ZrNi2Si2 (I4/mmm, #139), Re_Ni center, 1 in 10; HSE; electronic density of states near the Fermi level (within about 0.4 eV) 0.368 states/eV per atom
WRu3CoSi5 (P4mm), Cu substituting for Ru (next to 1 Co, 4 Ru, 8 Si and 1 W), 1 in 12; r2SCAN+SOC; electronic density of states near the Fermi level (within about 0.4 eV) 0.432 states/eV per atom
Hf3Si (Pm-3n, #223), Ge_Si center, 25% Ge; HSE; electronic density of states near the Fermi level (within about 0.4 eV) 0.824 states/eV per atom
CoPd7 (Fm-3m, #225), V_Pd^0 center (next to 12 Pd), 32-atom cell; HSE; electronic density of states near the Fermi level (within about 0.4 eV) 0.500 states/eV per atom; spin polarization ratio near the Fermi energy -65.65 %; net spin magnetization integrated over the cell 20.24 μ_B; maximum local spin moment 2.638 μ_B
HfTaNb6 (Amm2, #38), Mn_Ta center, 16.7% Mn; r2SCAN+rVV10; electronic density of states near the Fermi level (within about 0.4 eV) 1.279 states/eV per atom
PdCu2In (P4/mmm, #123), V_In^0 center, 32-atom cell; HSE; electronic density of states near the Fermi level (within about 0.4 eV) 0.272 states/eV per atom
Pt4NiCu11 (Fmmm); GGA-PBEsol; electronic density of states near the Fermi level (within about 0.4 eV) 0.670 states/eV per atom
Y3InN2 (P63/mmc, #194), Hf_Y center (6-fold site), 1 in 18; HSE (remark: doubtful); electronic density of states near the Fermi level (within about 0.4 eV) 0.287 states/eV per atom
LaAl2Si2 (I4/mmm, #139), V_La^0 center, 45-atom cell; HSE; electronic density of states near the Fermi level (within about 0.4 eV) 0.337 states/eV per atom
Hf3Ge (P1, #1), Ge_i^0 center, 32-atom cell; vdW-DF2; electronic density of states near the Fermi level (within about 0.4 eV) 0.726 states/eV per atom
Y3Sc3RhPbSi (P-6, #174); optPBE-vdW (remark: doubtful: the average over energy may be far from the value at the Fermi level itself, and can even change the other way); electronic density of states near the Fermi level (within about 0.4 eV) 1.149 states/eV per atom
Zr3TaN2 (Cmcm, #63), V_N^0 center (next to 1 Ta and 5 Zr), 24-atom cell; vdW-DF3-opt2; electronic density of states near the Fermi level (within about 0.4 eV) 0.549 states/eV per atom